compound	space group	case	theory	remark	¹⁹F hyperfine A-tensor eigenvalue with the smallest absolute value [MHz]	¹⁹F hyperfine A-tensor eigenvalue with the second-largest absolute value [MHz]	principal value of A(¹⁹F) with the largest magnitude [MHz]	core contribution to the ¹⁹F Fermi-contact hyperfine coupling [MHz]
cubic Y2O3	Ia-3	F on O's site next to a vacancy of O, charge 0, spin 1/2, about C1 symmetry, nucleus: F with 4 Y at 2.33 to 2.58 Å, part of the defect, 2.58 Å from the atom with the most spin	HSE06	in a test radical the isotropic part was over 25% off the all-electron value	58.4	66.0	92.4	-6.76
hexagonal GaN	-	Mn dopant on a Ga site complexed with F at an interstitial site, charge +2, spin 1/2, about Cs symmetry, nucleus: F with 2 Ga at 1.91 Å and 1 N at 2.04 Å, part of the defect, 3.1 Å from the atom with the most spin	HSE06	may be spin-contaminated; in a test radical the isotropic part was over 25% off the all-electron value	-186	-189	-505	74.6
m-ZrO2	-	C dopant on an O site complexed with a F dopant on an O site, charge 0, spin 1/2, on the O site with 4 Zr at a mean 2.21 Å and the O site with 3 Zr at a mean 2.09 Å, about C1 symmetry, nucleus: F with 3 Zr at 2.12 to 2.35 Å, part of the defect, 2.64 Å from the atom with the most spin	HSE06	this charge is never the stable one; in a test radical the isotropic part was over 25% off the all-electron value	-1.06	-12.4	-16.5	-0.95
InGaZnO4	#10	Li dopant on a Zn site complexed with F at an interstitial site, Ga and Zn ordered in rows, charge +1, spin 3/2, about C1 symmetry, nucleus: F with 1 Li at 1.87 Å, 1 Ga at 1.92 Å and 1 Zn at 1.99 Å, part of the defect, 2.32 Å from the atom with the most spin	HSE06	in a test radical the isotropic part was over 25% off the all-electron value	-3.19	36.3	64.2	-22.5
hafnon (HfSiO4)	-	Al dopant on a Si site complexed with a F dopant on an O site, charge +1, spin 1/2, about C1 symmetry, nucleus: F with 1 Al at 1.73 Å and 2 Hf at 2.19 to 2.48 Å, part of the defect, 2.78 Å from the atom with the most spin	HSE06	in a test radical the isotropic part was over 25% off the all-electron value	-9.65	-10.3	14.7	-3.94
ferroelectric orthorhombic HfO2	-	F dopant on an O site complexed with a Ti dopant on a Hf site, charge -1, spin 1, on the O site with 3 Hf at a mean 2.10 Å, about C1 symmetry, nucleus: F with 1 Ti at 2.20 Å, 2 Hf at 2.20 to 2.23 Å and 1 O at 2.45 Å, part of the defect, 2.2 Å from the atom with the most spin	HSE06	the electron may be partly the host's own; in a test radical the isotropic part was over 25% off the all-electron value	2.46	-2.67	-9.57	-2.52